DFT results

formula  symmetry  system  functional  result
Ba$_2$TaNbO$_7$  Amm2, No. 38  keeping the Sr$_2$TaNbO$_7$ lattice  HSE06  calculated band gap 3.93 eV
Ti7Sn4  R-3m  -  MACE-MPA-0 (machine-learned potential)  lowest optical phonon at the zone centre (negative if imaginary) 36.11 cm⁻¹
Ca$_2$IrPtO$_6$  P$\bar{3}$m1, No. 164  -  PBEsol  volume 12.9 Å³ per atom
Pt$_8$Ge  I4/mmm, No. 139  keeping the Ru$_8$Ge lattice  r2SCAN  calculated band gap 0.00 eV